{"compound": "O vacancy with 2 H atoms added near the interface between Al2O3 and GaN(0001)", "system": "0.8 Å into the amorphous Al2O3 from interface 1, the Ga face, (0001), of GaN against Al2O3", "method": "HSE06", "remark": "one site in one model; not checked against measurements", "−ΔE for the capture of 2 free H atoms, with q = +1 before and after capture [eV]": 3.43, "−ΔE for the capture of 2 free H atoms, with q = 0 before and after capture [eV]": 4.62, "energy gained on binding 2 isolated hydrogen atoms, Fermi level at the CBM of GaN [eV]": 4.62}
{"compound": "V_As–2H complex near the Al2O3/Ga-terminated GaAs(001) interface", "system": "1.7 Å into the GaAs from interface 1, the upper cation-terminated (001) face of GaAs against Al2O3", "method": "r²SCAN", "remark": "one site in one model; the defect moves or rebonds away from this site; includes a wider rearrangement of the stack; not checked against measurements", "−ΔE for the capture of 2 free H atoms, with q = 0 before and after capture [eV]": 5.78, "energy gained on binding 2 isolated hydrogen atoms, Fermi level at the CBM of GaAs [eV]": 6.07}
{"compound": "complex of one nitrogen vacancy and 2 hydrogen atoms near the interface of Si3N4 on the polar surfaces of GaN", "system": "1.4 Å into the amorphous Si3N4 from interface 2, the N face, (000-1), of GaN against Si3N4", "method": "HISS", "remark": "one site in one model; not checked against measurements", "−ΔE for the capture of 2 free H atoms, with q = +1 before and after capture [eV]": 6.27, "binding energy relative to 2 atomic H (positive if bound), Fermi level at the center of the GaN bandgap [eV]": 6.27, "energy gained on binding 2 isolated hydrogen atoms, Fermi level at the CBM of GaN [eV]": 4.39}
{"compound": "a Ga vacancy with added 2 H near the interface of SiO2 on the polar faces of GaN", "system": "3.3 Å into the GaN from interface 1, the Ga face, (0001), of GaN against SiO2", "method": "HSE06", "remark": "one site in one model; not checked against measurements", "−ΔE for the capture of 2 free H atoms, with q = 0 before and after capture [eV]": 9.52, "−ΔE for the capture of 2 free H atoms, with q = -1 before and after capture [eV]": 9.73, "binding energy relative to 2 atomic H (positive if bound), Fermi level at the center of the GaN bandgap [eV]": 9.73, "energy gained on binding 2 isolated hydrogen atoms, Fermi level at the CBM of GaN [eV]": 7.16}
{"compound": "complex of one oxygen vacancy and 2 hydrogen atoms near the interface of SiO2 on the polar surfaces of Al0.25Ga0.75N", "system": "1.0 Å into the amorphous SiO2 from interface 1, the metal face, (0001), of Al0.25Ga0.75N against SiO2", "method": "HISS", "remark": "one site in one model; not checked against measurements", "−ΔE for the capture of 2 free H atoms, with q = +1 before and after capture [eV]": 5.14, "−ΔE for the capture of 2 free H atoms, with q = 0 before and after capture [eV]": 6.29, "energy gained on binding 2 isolated hydrogen atoms, Fermi level at the CBM of Al0.25Ga0.75N [eV]": 6.03}